A-site-ordered perovskite YCu3Mn4O12 (Im-3) by r2SCAN+U => C$_{11}$ 357 GPa, C$_{12}$ 152 GPa, C$_{44}$ 112 GPa
Ni$_2$MnSe$_4$ (C2/m) by r²SCAN => volume per atom 18.3 Å³/atom